Computed values

[hybrid DFT (HSE06)] monoclinic HfO2 (P21/c), In on Hf's site next to N on O's site, charge +3, spin 1/2, on the O site with 3 Hf at a mean 2.08 Å, about C1 symmetry: net spin on all the Hf atoms = 0.01 electrons, net spin on all the In atoms = 0.00 electrons, net spin on all the N atoms = 0.66 electrons, net spin on all the O atoms = 0.33 electrons